First-principles data

Task: estimate the r2SCAN molecular dynamics result for one impact of a neutral 50 eV Ar atom on reorganized amorphous Si3N4 network with fluorine and NH present (θ = 30°, impact parameters 0.63 Å to N at 1.0 Å below the top and 1.27 Å to H at 0.8 Å below the top, T = 0 K) (remark: one trajectory, not a mean; a learned potential made the glass).
Answer: closest approach d_min of the incident particle to any F atom 1.69 Å, closest approach d_min of the incident particle to any H atom 1.81 Å, closest approach d_min of the incident particle to any N atom 1.56 Å, closest approach d_min of the incident particle to any Si atom 1.60 Å, highest single-atom silicon recoil energy in the target 5.89 eV and highest single-atom nitrogen recoil energy in the target 18.34 eV